First-principles data

We ran rVV10+SOC on a two-dimensional structure of TiPtSe$_2$Te$_2$ [P3m1, #156] (thickness 1 layer) (remark: doubtful) and found that its work function φ is 5.0 eV.